| crystal | symmetry | case | functional | computed band gap [eV] |
|---|---|---|---|---|
| C$_{9}$H$_{9}$NO$_{2}$ | P-1 | -1.2% equibiaxial strain in (001) | HSE06+D3 | 4.07 |